According to TASK, tetragonal PtFe3Hf4 (space group P4/mmm, #123) has a calculated band gap of 0.00 eV.
At the HSE06 level, SrLaAgZn (space group Pm) shows a calculated band gap of 0.00 eV.
According to mTASK, cubic BiRhSe (space group P2_13, #198) (external pressure of 6 GPa) has a calculated band gap of 0.64 eV.
According to HSE06, tetragonal Pt4TiEu3 (space group P4/mmm, #123) has a calculated band gap of 0.00 eV.
At the HSE06 level, EuAgTeF (space group P4/nmm) (on the lattice of EuAgSeF) shows a calculated band gap of 1.95 eV.
According to WC, tetragonal Fe3Pb4O8Cl (space group P4/mmm, #123) (external pressure of 6 GPa) has a calculated band gap of 0.00 eV.
At the BLYP level, gamma-titanium aluminide (applied [110]–[001] shear of +3%) shows a calculated band gap of 0.00 eV. Experiment gives unstrained TiAl (phase not stated) a band gap of 0 eV (metallic, no gap).
At the SOGGA level, MgFeCl6 (space group R-3) (spins alternating (10-11) planes) shows a calculated band gap of 0.00 eV.
At the r²SCAN0 level, rhombohedral CS14 (space group R-3m, #166) shows a calculated band gap of 4.31 eV.
According to rVV10, CO2 (space group P42/mnm) (at 3 GPa) has a calculated band gap of 6.32 eV.
According to HSE12, tetragonal Nb8Si (space group I4/mmm, #139) has a calculated band gap of 0.00 eV.
At the PBEsol+DMFT level, Co2Pt (space group Cmcm) shows a calculated band gap of 0.00 eV.